Calculated properties

Task: estimate the HSE06 result for the (Sn_Hf + Hᵢ) complex in monoclinic hafnium(IV) oxide (charge 0, spin 1/2, about C1 symmetry, nucleus: O with 2 Hf at 2.02 to 2.10 Å and 1 Sn at 2.05 Å, 2.05 Å from the atom with the most spin) (remark: this charge is never the stable one).
Answer: ¹⁷O A_iso -70.8 MHz, electron–nuclear dipolar coupling constant T for ¹⁷O (A∥ = A_iso + 2T) -10.8 MHz, ¹⁷O quadrupole coupling constant -2.25 MHz, asymmetry parameter η 0.45, ∫(ρ↑ − ρ↓) dV over the atom's Voronoi cell 0.069 electrons and N_s↑ − N_s↓ in the atom's PAW sphere 0.008 electrons

Task: estimate the rev-vdW-DF2 result for atomic C adsorbed on Al/Ir-terminated IrAl(110).
Answer: q_ads (Bader) -1.51 e, adsorption-induced work function shift Δφ for a surface area of 1.02 nm² per adsorbate -0.12 eV and highest harmonic wavenumber of the adsorbate 716 cm-1

Q: What does ωB97X-D3(BJ) give for gaseous WF6(PMe3) (name: hexafluoro(trimethylphosphine)tungsten)?
A: The minimum W–F distance between central atom and ligand is 1.867 Å, the longest centre–ligand distance r_max(W–F) is 1.896 Å, the tungsten–phosphorus distance is 2.577 Å, the smallest fluorine–tungsten–fluorine angle is 78 deg, the largest fluorine–tungsten–fluorine bond angle is 150 deg and the F-W-P bond angle (min.) is 72 deg.

Task: estimate the rev-vdW-DF2 result for a 5-atom Rh cluster on monolayer MoTe2 (lowest form found, unreacted with the surface) (remark: the same calculation in r2SCAN+rVV10 missed its lab check).
Answer: island binding energy per atom with respect to well-separated adatoms (> 0 if bound) 0.70 eV, energy required to detach a single atom from the cluster onto the bare surface as an isolated adatom 0.82 eV, formation energy per metal atom (reference: bulk metal) 2.04 eV and E_b = (E_slab + n E_atom − E_cluster/slab)/n 4.07 eV